{"formula": "Al8SbAs7", "sg": "No. 216", "case": "Cl dopant on an As site (Cl_{As}), an ordered alloy, on the 24g site with 4 Al neighbours at a mean 2.47 Å, in the growth that favours it most, with chemical potentials relative to the elements of -2.37 eV for Cl and -1.25 eV for As", "xc": "r2SCAN with HSE06 band edges", "remark": "the defect may not keep this charge in a larger cell; not checked against measurements", "formation energy in the -1 charge state with the Fermi level at the valence band maximum [eV]": 4.33}
{"formula": "the reaction Cu(Me-amd)* → Cu* + Me-amd* on Al-terminated θ-CuAl2(001) precovered with 2.2 Me-amd per nm²", "case": "1.83 nm² cell, Me-amd: N,N'-dimethylacetamidinate", "xc": "RPBE//rev-vdW-DF2", "remark": "the layer has a lower arrangement that the search missed; the saddle has no imaginary mode on a rigid slab; the surface itself rearranges; any barrier to entering the layer is left out; the top lies below the separated reactants or products", "E_TS − E(gas-phase reactant) [eV]": -2.08}
{"formula": "a-GaZnO (Ga:Zn = 2:1)", "case": "Ga atom (bonded to 4 O; to 5 O without the defect; 2.22 Å from the defect) at an O vacancy (charge 0; the missing O was bonded to 2 Ga and 2 Zn; nearest metals Zn at 2.1 Å, Ga at 2.2 Å, Ga at 2.2 Å, Zn at 2.3 Å and Ga at 3.5 Å)", "xc": "DFT-r2SCAN", "remark": "not checked against measurements; a learned potential made the glass; with the core hole its sign may differ", "initial-state Ga 1s core-level shift (CLS) from the mean Ga binding energy in the defect-free film [eV]": -0.19, "Ga 1s binding energy shift in the initial-state approximation, relative to the same atom without the defect [eV]": 0.22}
{"formula": "short-circuited TiN(111)/Pca2_1-Hf0.5Zr0.5O2(001)/TiN(111) heterostructure with each electrode terminated by its Ti plane", "case": "8 cation planes thick, ordered alloy, rock-salt TiN strained to fit the film, abrupt single-domain model, polarization counted from cubic fluorite, with 1/2 O added and 1/2 H added for each outermost cation at its top interface, polarized toward the top interface", "xc": "PBEsol on r2SCAN+rVV10 geometries", "remark": "not checked against measurements", "E_⊥ in the film (normal to the film plane, negative if opposing P) [MV/cm]": 0.7}
{"formula": "BP (F-43m) with S on 6.25% of the P sites (2.7×10²¹ cm⁻³)", "case": "periodic array of neutral dopants, at the undoped r2SCAN lattice", "xc": "DFT-r2SCAN", "remark": "not checked against measurements", "average relative change in lattice parameter for an unconstrained cell [%]": -0.047, "fractional lattice constant change divided by dopant number density [Å³]": -0.18, "calculated bandgap shift caused solely by the dopants' lattice strain [eV]": -0.002}
{"formula": "unsupported monolayer graphene", "case": "one impact of a neutral 25 eV Ne atom, incident along the normal, aimed at a point 0.1 Å from the highest C atom, on a line that passes 0.10 Å from C at the top and 1.36 Å from C at the top, slab at 0 K", "xc": "r2SCAN molecular dynamics", "remark": "one trajectory, not a mean", "final kinetic energy of the remaining atoms after 131 fs [eV]": 11.87, "rise in the system's potential energy when the run ends at 131 fs [eV]": 10.41, "energy transferred to the surrounding solid, modelled by damping, over the full 131 fs trajectory [eV]": 0.88}
{"formula": "InGaZnO4 in the amorphous state", "case": "In atom (neighbours O at 2.10, 2.17, 2.21, 2.30 and 2.57 Å; nearest metal Zn at 3.05 Å; 1.95 Å from the defect) with the most spin in its sphere at an O vacancy holding one H (charge 0; as H on metal; the missing O was bonded to 2 In and 1 Zn; nearest metals In at 2.0 Å, In at 2.0 Å, Zn at 2.2 Å, Ga at 2.9 Å and Ga at 3.0 Å)", "xc": "HSE06 on r2SCAN geometries", "remark": "a learned potential made the glass; it may ionize in a larger cell; this form is never the stable one in HSE06", "spin-up minus spin-down s-electron count in the atomic PAW sphere [electrons]": 0.095, "α minus β p-electron population in the atom's PAW sphere [electrons]": 0.056, "net spin of d character in the atom's projector augmented-wave sphere [electrons]": 0.011}
{"formula": "an extra Bi atom in amorphous Ru72B28", "case": "relaxed from the largest voids, mean over sites", "xc": "DFT-r2SCAN", "remark": "not checked against measurements; a learned potential made the glass", "solution energy with respect to elemental bulk Bi [eV]": 2.54}
{"formula": "Ga2O3 in the amorphous state", "case": "O atom (bonded to 3 Ga; 3.08 Å from the defect) (the higher in shift of 2 such) at interstitial H (charge -1; as a hydroxyl; nearest metals Ga at 2.4 Å, Ga at 2.6 Å, Ga at 2.6 Å, Ga at 2.7 Å and Ga at 2.8 Å)", "xc": "DFT-r2SCAN", "remark": "not checked against measurements; a learned potential made the glass; metals trap two of the electrons; includes a lasting rearrangement of the glass; without the cell's charged background, about 0.2 eV higher per unit of positive charge; with the core hole its sign may differ", "initial-state O 1s core-level shift (CLS) from the mean O binding energy in the defect-free film [eV]": 0.12, "O 1s binding energy shift in the initial-state approximation, relative to the same atom without the defect [eV]": 0.32}
{"formula": "amorphous GeS2", "case": "one Kr atom, at one cell's bottleneck, centred 1.94 Å from the nearest atom of the undisturbed glass, closest contact Kr to S 3.22 Å, at the transition state", "xc": "r2SCAN+rVV10", "remark": "a learned potential made the glass", "Bader charge on Kr [e]": -0.01, "largest atomic displacement u_max (glass atoms only) [Å]": 1.44, "deformation energy of the glass [eV]": 0.81}
{"formula": "amorphous oxide with a metal composition of In:Ga:Zn = 4:2:3", "case": "O atom (bonded to 4 In; 3.74 Å from the defect) at an O vacancy with one H 3.4 Å away (charge -1; as H on metal; the missing O was bonded to 1 In, 1 Ga and 2 Zn; the metals nearest to the vacant site are In at 1.4 Å, In at 2.1 Å, In at 2.1 Å, Zn at 3.0 Å and Ga at 3.4 Å)", "xc": "DFT-r2SCAN", "remark": "not checked against measurements; a learned potential made the glass; metals trap two of the electrons, and in HSE06 such forms are almost never as stable as charge +1; without the cell's charged background, about 0.2 eV higher per unit of positive charge; with the core hole its sign may differ", "initial-state O 1s core-level shift (CLS) from the mean O binding energy in the defect-free film [eV]": 0.48, "O 1s binding energy shift in the initial-state approximation, relative to the same atom without the defect [eV]": -0.12}
{"formula": "zircon-type ZrSiO4", "case": "Mg dopant on a Si site (Mg_{Si})", "xc": "DFT-HSE06", "remark": "this charge state isn't settled", "shortest Mg–O bond length, q = +1 [Å]": 1.83, "Mg dopant offset from the lattice site at q = +1 [Å]": 1.57, "shortest Mg–O bond length, q = -2 [Å]": 1.85, "Mg dopant offset from the lattice site at q = -2 [Å]": 0.00}